Computed values

According to DFT-PBEsol, interstitial O at the asymmetric 77° grain boundary (9 -5 -4 -3)/(-3 8 -5 -7) in hcp Ru (site ranked 1 of 116 from the most stable by a learned potential, 1.09 solute atoms per nm²) (remark: not checked against measurements) has a segregation energy from its most stable site in bulk Ru (negative if bound) of -2.33 eV.